Computed values

Formula, Space group, Case, Theory, Remark, Result
monoclinic HfO2, P21/c, "C on O's site next to Lu on Hf's site, in its lowest form at each charge", r2SCAN, the supercell may bias an open shell's anisotropy; not checked against measurements, lowest eigenvalue of the elastic dipole tensor in charge state 0 (positive for lattice expansion) 4.1 eV; intermediate eigenvalue of the elastic dipole tensor in charge state 0 (positive for lattice expansion) 10.1 eV; largest principal value of the elastic dipole tensor in charge state 0 (positive for lattice expansion) 17.2 eV
4H-SiC, -, "F–C complex (F_i–C_i), in its lowest form at each charge", DD-r2SCAN, not checked against measurements, "minimum eigenvalue of the elastic dipole tensor P(q = -3), electron chemical potential at the VBM (positive for a defect that expands the host) 13.8 eV; elastic dipole P_mid (intermediate eigenvalue, positive for outward expansion of the crystal), charge -3, EF = VBM 30.9 eV; highest elastic dipole principal value for the defect with charge -3, Fermi level at the top of the valence band (expansion positive) 45.5 eV"
Si, -, "N–Bi complex (N_i–Bi_Si), in its lowest form at each charge", r2SCAN, -, "minimum eigenvalue of the elastic dipole tensor P(q = +2), electron chemical potential at the VBM (positive for a defect that expands the host) 2.2 eV; elastic dipole P_mid (intermediate eigenvalue, positive for outward expansion of the crystal), charge +2, EF = VBM 15.7 eV; highest elastic dipole principal value for the defect with charge +2, Fermi level at the top of the valence band (expansion positive) 23.6 eV"